Calculated properties

cubic molybdenum (Mo) (space group Im-3m), Pb impurity on the (110) surface, (5 4 -1) vicinal without reconstruction, Pb adatoms on 11.5 Å wide terraces separated by steps running along [1-11], Pb–Pb spacing 8.1 Å parallel to the steps | GGA-PBEsol | height above the unrelaxed terrace: 2.23 Å | shortest Pb-Mo distance: 2.83 Å